Computed values

amorphous HfO2 with 6.7 OH per nm², reaction [C2H3O2]* + Ru(tmm)(CO)3 → [C2H3O2]Ru(tmm)(CO)2* + CO (Ru(tmm)(CO)3 = tricarbonyl(trimethylenemethane)ruthenium) at a full inhibitor layer of acetic acid (bound by AcOH + OH* → C2H3O2* + H2O; 6.7 per nm²), less one molecule per cell,, 1.19 nm² cell, gas at 10 Pa by transition-state theory on HSE06-D3(BJ)//r2SCAN+rVV10 (remark: not checked against measurements; an unconfirmed saddle; one patch of a glass that a learned potential made; with estimated vibrations) => lg(r_net / s⁻¹) per site, competing pathways excluded, T = 150 °C -15.5, lg(r_net / s⁻¹) per site, competing pathways excluded, T = 250 °C -12.6, lg(r_net / s⁻¹) per site, competing pathways excluded, T = 350 °C -10.7
reaction C2H2* + O* → CHC* + OH* on the Ru(10-11) surface by r2SCAN+rVV10//rev-vdW-DF2 (remark: the same calculation in rev-vdW-DF2 missed its lab check) => barrier height from the separately adsorbed reactants 1.36 eV
gas-phase dipolar dissociation e⁻ + Sc(NH2) → Sc⁺ + NH2⁻ + e⁻ by PBE0-D3(BJ)//ωB97X-D3(BJ) (remark: not checked against measurements) => thermodynamic threshold energy at 0 K 9.43 eV
amorphous In-Ga-Zn-O (In:Ga:Zn = 5:1:3), In atom (bonded to 6 O; 3.17 Å from the defect) at interstitial H (charge -1; as a hydroxyl; nearest metals Zn at 2.6 Å, In at 2.6 Å, Zn at 3.0 Å, In at 3.0 Å and In at 3.2 Å) by HSE06 on r2SCAN geometries (remark: such values missed their lab check, which had only other elements; a learned potential made the glass; it may ionize in a larger cell; metals trap two of the electrons, and in HSE06 such forms are almost never as stable as charge +1; includes a lasting rearrangement of the glass) => ¹¹⁵In NQCC (C_Q) 192 MHz
amorphous In-Ga-Zn-O (In:Ga:Zn = 1:3:6), O atom (bonded to 3 Zn; 2.68 Å from the defect) at an O vacancy (charge +2; the missing O was bonded to 1 Ga and 3 Zn; nearest metals Zn at 2.2 Å, Ga at 2.5 Å, Zn at 2.6 Å, Zn at 2.7 Å and Zn at 3.4 Å) by HSE06 on r2SCAN geometries (remark: such values missed their lab check; a learned potential made the glass) => oxygen-17 quadrupolar coupling C_Q 4.48 MHz
beta-silicon nitride, O_i–C_N center, ground-state configuration in each charge state by HSE06 (remark: the supercell may bias an open shell's anisotropy; its two charges lie on unlike sites or axes; a charge isn't stable at this strain; not checked against measurements) => thermodynamic transition level ε(+1/0) relative to the valence band maximum at a hydrostatic volumetric strain of +1.5% 1.445 eV, defect level E(+1/0) − E_v, (001) biaxial strain of +2% 2.001 eV
H-terminated Si(111) (apart from the reaction site), band of the bend of SiH bonded to three Si (2 modes per cell) at the reacting site after the step PH3(g) → PH2* + H* (at two neighbouring top atoms (bare Si and bare Si)), slab model with a cell area of 1.2 nm² by PBEsol (remark: not checked against measurements; the product may have lower forms; rough, from few k-points) => in-plane infrared intensity I_x + I_y per cell 650 km/mol
OH-terminated amorphous SiO2 (4.1 OH nm⁻²), (1,3-cyclohexadiene)(p-cymene)ruthenium adsorbed on a full inhibitor layer of bis(dimethylamino)dimethylsilane (bound by SiMe2(NMe2)2 + H* → SiC4H12N* + C2H7N; 2.1 per nm²), less one molecule per cell,, 1.45 nm² periodic slab model by transition-state theory on HSE06-D3(BJ)//r2SCAN+rVV10 (remark: not checked against measurements; one patch of a glass that a learned potential made; the reference layer relaxed to a lower form; the slab has a lower form; with estimated vibrations) => activation energy of non-dissociative desorption at 250 °C (Arrhenius) 0.92 eV, lg(k_des/s⁻¹), molecular desorption, T = 150 °C 7.9, lg(k_des/s⁻¹), molecular desorption, T = 250 °C 10.0, lg(k_des/s⁻¹), molecular desorption, T = 350 °C 11.5
W(110)-(2×1)-O (0.5 ML, threefold hollow sites), butanethiol adsorbed, 1.13 nm² periodic slab model by transition-state theory on r2SCAN+rVV10 (remark: not checked against measurements) => activation energy of non-dissociative desorption at 250 °C (Arrhenius) 1.29 eV, log10 A (s⁻¹), molecular desorption, 250 °C 17.8, lg(k_des/s⁻¹), molecular desorption, T = 150 °C 2.4, lg(k_des/s⁻¹), molecular desorption, T = 250 °C 5.3, lg(k_des/s⁻¹), molecular desorption, T = 350 °C 7.3, lg(k_des/s⁻¹), molecular desorption, T = 450 °C 8.7
RuAl (ruthenium aluminide) (Pm-3m, cubic), Mn_Al, element-rich limits at μ_i = μ_i(pure element) or where a vacancy formation energy reaches zero, other compounds neglected by RPBE on r2SCAN geometries (remark: not checked against measurements) => solution energy of Mn under Ru-rich conditions, relative to bulk Mn -0.37 eV, solution energy of Mn under Al-rich conditions, relative to bulk Mn 0.90 eV
TiSi2 (titanium disilicide) (Fddd, orthorhombic), unsupported 0.21-nm-thick nanosheet with (001) faces, made, 1-atomic-layer slab, current parallel to [100] at 300 K, shortest axis a, longest axis c by r2SCAN (remark: not checked against measurements; magnetic here, unlike the bulk, perhaps spuriously) => ballistic conductance per unit width 2.90 G₀/nm, ballistic conductance per unit area 1.06 ×10¹⁵ S/m², area-normalized ballistic conductance relative to bulk 1.58, conductivity relative to bulk at the same constant relaxation time 1.94, majority-spin ballistic conductance fraction G_maj/(G_maj + G_min) 31 %
gas-phase reaction GaCl2(NMe2) → GaCl2 + NMe2 by a collision-limit estimate on ωB97M(2)//PBE0-D3(BJ) (remark: not checked against measurements) => maximum possible log10 k∞ at 200 °C, k∞ in s⁻¹ -15.6, maximum possible log10 k∞ at 300 °C, k∞ in s⁻¹ -9.5, maximum possible log10 k∞ at 400 °C, k∞ in s⁻¹ -5.2
first transition state in the aqueous cleavage of the Si-C bond of Si(OH)3-CH3 (a cluster model of a low-k organosilicate) by acid hydrolysis with H3O⁺, 3 further explicit waters, etchant at 1 mol/L, dissociative path; at this point: Si-C breaks and H transfer by ωB97M-V/SMD//B3LYP-D4 => Wiberg bond index (WBI) for the Si-C bond to the departing group 0.44, charge of the central Si in Knizia's intrinsic atomic orbital scheme 1.93 e, IAO charge q(C) of the leaving atom -0.92 e
CH3NH2* → CH2NH2* + H* on the Si-terminated (10-11) surface of hexagonal MoSi2 by r2SCAN+rVV10//rev-vdW-DF2 (remark: the same calculation in rev-vdW-DF2 missed its lab check) => E_TS − E_IS, with the adsorbed reactant as initial state 1.53 eV, transition-state energy relative to the gas-phase reactant 0.09 eV
polar orthorhombic Pca2₁ HfO2 with Y on an Hf site paired with a vacant O site at the 180° domain wall on (010), Pbca-like DW, reversed tetragonal mode, in-register polar layers, q = +1, pair at nonpolar parent positions (0, 0, 0) and (0.25, -0.25, -0.25), O site (CN = 3), A_DW = 53 Å² per pair by r2SCAN on r2SCAN+rVV10 geometries (remark: not checked against measurements; the defect partly reverses its neighbours; the defect changes its form as the wall passes; a layer can be half reversed, so the wall's places are only nominal; uncorrected for its images' field, which can attract the wall) => defect-to-DW binding energy (positive means attraction) -0.057 eV
reaction Rh(acac)(CO)2* → Rh(acac)(CO)* + CO* on Si-terminated MnP-type RhSi(011) (axes b < a < c), acac: acetylacetonate by optB88-vdW//rev-vdW-DF2 (remark: this method puts whole depositions too far uphill) => energy change of the surface reaction, each species adsorbed on its own -0.33 eV
Si-O bond-breaking step in wet etching of SiO2 (modeled by the Si(OH)3-OSiH3 cluster) by liquid water, associative pathway in pure water, 4 extra explicit H2O by ωB97M-V/SMD//B3LYP-D4 (remark: this method missed its lab check; in ωB97M-V/SMD it lies below a neighboring minimum, so is no barrier from that side) => ΔG‡(TS2, H transfer) measured from the separated reactants at 25 °C 79.6 kJ mol⁻¹, G_rel of the 3rd TS (Si-O bond-breaking step, T = 25 °C, zero at isolated reactants) 71.0 kJ mol⁻¹
tetragonal (P42/nmc) HfO2 co-doped with La on 6.25% and Gd on 6.25% of the cation sites, with compensating vacancies on 3.12% of the O sites, cell and ions relaxed to zero stress, single Hf28La2Gd2O62 SQS cell by LDA (remark: the same calculation in r2SCAN+rVV10 missed its lab check; the tetragonal cell is distorted, and is tetragonal only on average) => total energy difference with respect to the polar Pca2_1 polymorph -25.7 meV per formula unit
Cl-decorated O vacancy near the interface of amorphous HfO2 on amorphous In2O3, 1.0 Å into the a-HfO2 from interface 1 by TASK (remark: one site in one model; includes a wider rearrangement of the stack; the same calculation in HSE06 missed its lab check) => thermodynamic charge-state transition energy (+3/+1) measured from the valence band top of amorphous In2O3 0.07 eV
transfer of one H atom from adsorbed Cp to the Mo(110) surface to leave adsorbed cyclo[CCHCHCHCH] by rev-vdW-DF2 (remark: not checked against measurements) => energy change of the surface reaction, each species adsorbed on its own -0.31 eV
Ru substitutional at the Mo site of freestanding single-layer 2H-MoTe2 by rev-vdW-DF2 (remark: such values missed their lab check) => E(2+/+) - E_VBM -0.27 eV, E_CBM - E(2+/+) 1.37 eV, ε(+2/+1) − E_vac -5.35 eV, E(+/0) - E_VBM 0.29 eV, donor ionization energy (+/0) 0.82 eV, ε(+1/0) − E_vac -4.79 eV
gas-phase dissociative ionization e⁻ + SiH(NHtBu) → Si(NHtBu)⁺ + H + 2 e⁻ by ωB97M-V//ωB97X-D3(BJ) (remark: not checked against measurements) => thermodynamic threshold energy at 0 K 9.31 eV
tetragonal (P42/nmc) Hf0.5Zr0.5O2 co-doped with La on 6.25% and Sc on 6.25% of the cation sites, with compensating vacancies on 3.12% of the O sites, cell and ions relaxed to zero stress, single Hf14Zr14La2Sc2O62 SQS cell by LDA (remark: the same calculation in r2SCAN+rVV10 missed its lab check; the polar phase is strongly distorted) => total energy difference with respect to the polar Pca2_1 polymorph -12.2 meV per formula unit
bare Cu(100) surface, ordered monolayer of the amine C18H39N (R-NH2 → RNH2*, R = octadecyl), 5.26 molecules/nm², 2 per cell by rev-vdW-DF2 (remark: this kind of calculation missed its lab check; such changes were mostly too negative; not every molecule is bonded to the surface) => work function change upon coating -2.17 eV
SiO2 on the polar faces of 4H-SiC (model 3), added F atom (bonded to 1 C at 1.43 Å; 0.6 Å into the amorphous SiO2 from the interface at the C face (000-1) of 4H-SiC) at a C dangling bond (backed by three Si) with added F (charge -2; 0.1 Å into the 4H-SiC from the interface at the C face (000-1) of 4H-SiC) in a stack by PBEsol ΔSCF on HSE06 geometries (remark: atoms' shifts narrowly missed their lab check; one small model of the interface) => binding energy of the fluorine 1s core level from the top of the 4H-SiC valence band, calibrated using one experimental line 683.80 eV
Co(CH3N(CH2)CH2CH2N(CH3)CH3)* → Co* + CH3N(CH2)CH2CH2N(CH3)CH3* on the Si-terminated CoSi2(111) surface by harmonic transition-state theory on rev-vdW-DF2 (remark: this method missed its lab check on barriers) => decadic logarithm of the forward rate coefficient in s⁻¹ at 200 °C 3.3, decadic logarithm of the forward rate coefficient in s⁻¹ at 300 °C 5.0, decadic logarithm of the forward rate coefficient in s⁻¹ at 400 °C 6.2, lg(k_rev/s⁻¹) at 300 °C, site-normalised, unit coverages 8.1
SrTiO3 crystallized in a perovskite lattice, (110) film at +3% biaxial strain, space group Cc, pseudocubic axes a ≤ b, single domain at 0 K and fixed strain by PBEsol (remark: the same calculation in r2SCAN+rVV10 missed its lab check; the cell is polar, so this may be a frozen ferroelectric's response; omits the quantum motion that keeps real SrTiO3 non-polar) => large-signal out-of-plane permittivity over ±1 MV/cm 77.6, through-thickness polarization induced by a 1 MV/cm field 6.79 μC/cm2, out-of-plane W_st at 1 MV/cm 3.52 J/cm³
Al3Ta (tantalum trialuminide) (I4/mmm, tetragonal), (101)-oriented surface, outer planes as cut: Ta/Al/Al/Al at depths of 0.0/0.9/1.8/2.6 Å, axes: 3.8 × 3.8 × 8.6 Å by r2SCAN+rVV10//rev-vdW-DF2 (remark: not checked against measurements) => surface formation energy (at mid-range chemical potentials) 3.88 J/m2
the gas-phase dissociative electron attachment e⁻ + SbH2(OEt) → SbH(OEt) + H⁻ by PBE0-D3(BJ)//ωB97X-D3(BJ) (remark: not checked against measurements) => thermodynamic threshold energy at 0 K 2.07 eV
gaseous SiF2(NH3)⁺, doublet, cation of: amminedifluorosilicon by ωB97X-D3(BJ) => Si–F distance (center to ligand) 1.567 Å, Si–N interatomic distance 1.895 Å, fluorine–silicon–fluorine angle 113 °, F–Si–N interatomic angle 100 °
alpha-Al2O3 (R-3c), Ta on Al's site, in its lowest form at each charge by r2SCAN (remark: not checked against measurements) => E(2+/+) - E_VBM 3.71 eV, ∂(ε(+2/+1) − E_VBM)/∂P -3 meV/GPa, pressure derivative of the (+2/+1) level depth below the conduction-band minimum 52 meV/GPa
SiC (silicon carbide) (P63mc, hexagonal), intrinsic I_1 fault on the (0001) plane, periodic images 48 Å apart by r2SCAN (remark: not checked against measurements; a shift away from the gap comes only from the repetition) => calculated band gap reduction -0.037 eV, ΔE_v relative to the perfect crystal 0.012 eV, conduction band offset relative to the perfect crystal (positive upward) 0.049 eV